Calculated properties

monoclinic Na2AgAuF4 [Pm, no. 6] by GGA-PBEsol → average distance from Ag to its 8 nearest neighbors 2.670 Å, average distance from Au to its 8 nearest neighbors 2.694 Å